First-principles data

1. monoclinic HfO2 [P21/c], Si on Hf's site next to W on Hf's site, net spin 2 μB at charge -2 and 1 μB at charge -3, in a metastable form at charge -2: hybrid DFT (HSE06) (remark: the pair isn't bound at some charges; such barriers missed their lab check, and real ones can be far lower) classical electron-capture energy barrier from the crossing of the configuration-coordinate curves, initial charge -2 0.08 eV, Marcus activation energy for electron capture by the defect in charge state -2 0.08 eV
2. baddeleyite (zirconium(IV) oxide), Au on the Zr site, total magnetic moment 1 μB for q = -4 and 0 μB for q = -5: hybrid DFT (HSE06) (remark: it has rearranged away from the named sites; one charge is never the lowest (negative U); an unsure charge correction; such barriers missed their lab check, and real ones can be far lower) classical electron-capture energy barrier from the crossing of the configuration-coordinate curves, initial charge -4 0.01 eV, Marcus activation energy for electron capture by the defect in charge state -4 0.00 eV
3. alpha-aluminum(III) oxide, Ag on the Al site, total magnetic moment 1 μB for q = +1 and 2 μB for q = 0: DFT (r2SCAN) (remark: from an extrapolated curve; such barriers missed their lab check, and real ones can be far lower) classical hole-capture energy barrier from the crossing of the configuration-coordinate curves, initial charge 0 0.00 eV
4. bixbyite diindium trioxide [Ia-3], complex formed by N on the O site and a H interstitial, total magnetization (μB): 0 for q = +2, 1 for q = +1, metastable minimum for q = +2: DFT (r2SCAN) (remark: one charge is never the lowest (negative U); one vibration describes it poorly; the host also self-traps holes; such barriers missed their lab check, and real ones can be far lower) classical hole-capture energy barrier from the crossing of the configuration-coordinate curves, initial charge +1 0.65 eV
5. HfZrO4 [Pc], vacancy of O next to a vacancy of Zr, on the O site with 2 Hf + 2 Zr neighbours at a mean 2.19 Å, net spin 0 μB at charge +2 and 1 μB at charge +1, in a metastable form at charge +1: HISS (remark: a lower electronic state was found; one vibration describes it poorly; from an extrapolated curve; such barriers missed their lab check, and real ones can be far lower) classical electron-capture energy barrier from the crossing of the configuration-coordinate curves, initial charge +2 0.03 eV, Marcus activation energy for electron capture by the defect in charge state +2 0.01 eV